Simulation summary

At the r²SCAN level, orthorhombic Ca5PdAu2 [Pbam] shows a N(EF) including spin-orbit coupling of 0.54 per eV per atom.

At the HSE level, rhombohedral Cu3ScSe3 [R-3] shows a theoretical band-gap energy of 1.7 eV.